Cu_2 cluster on Si(100)-(2×1) with Cl on both dimer atoms, one apiece (lowest-lying isomer found, unreacted with the support) was studied in r²SCAN+rVV10 (remark: this method missed its lab check; an atom lies within the surface; includes the cost of raising sunken adatoms to the surface; rests on an intact structure that is metastable against reacting with the surface), where its cluster binding energy per atom vs. separated adatoms on the surface (positive = bound) equals 0.26 eV and its energy to remove one atom from the cluster as an isolated adatom equals 0.52 eV.
a 6-atom Ta cluster on β-Si3N4(10-10) with 4.5 NH2 and 4.5 NH per nm² (lowest-lying isomer found, unreacted with the support) was studied in HSE06+D3(BJ)//r²SCAN+rVV10 (remark: the same calculation in r2SCAN+rVV10 missed its lab check; rests on an intact structure that is metastable against reacting with the surface), where its cluster binding energy per atom vs. separated adatoms on the surface (positive = bound) equals 3.35 eV, its binding energy per atom relative to free atoms (positive = bound) equals 5.25 eV and its energy to split into supported clusters of 4 and 2 atoms equals 5.67 eV.
Within r²SCAN+rVV10, a cluster of 6 Ag atoms on a MoSe2 monolayer (lowest-lying isomer found, unreacted with the support) (remark: this method missed its lab check) is found to have a cluster binding energy per atom vs. separated adatoms on the surface (positive = bound) of 1.12 eV, a formation energy per atom relative to the bulk metal of 1.20 eV, a binding energy per atom relative to free atoms (positive = bound) of 1.97 eV, an energy to split into supported clusters of 4 and 2 atoms of 2.24 eV and an energy to split into supported clusters of 3 and 3 atoms of 2.49 eV.
a 3-atom Ti cluster on bare monoclinic HfO2(-111) (lowest form found, unreacted with the surface) was studied in GGA-PBEsol (remark: the same calculation in r2SCAN+rVV10 missed its lab check; rests on an intact structure that is metastable against reacting with the surface), where its cluster binding energy per atom vs. separated adatoms on the surface (positive = bound) equals 1.16 eV and its energy to remove one atom from the cluster as an isolated adatom equals 2.23 eV.
Mg 3-atom cluster supported on TiN(111) with a complete F layer occupying the next layer of N sites (lowest-lying isomer found, unreacted with the support) was studied in r²SCAN+rVV10 (remark: this method missed its lab check; an idealized termination), where its cluster binding energy per atom vs. separated adatoms on the surface (positive = bound) equals 0.50 eV, its energy to remove one atom from the cluster as an isolated adatom equals 0.87 eV, its formation energy per atom relative to the bulk metal equals 1.19 eV and its binding energy per atom relative to free atoms (positive = bound) equals 0.63 eV.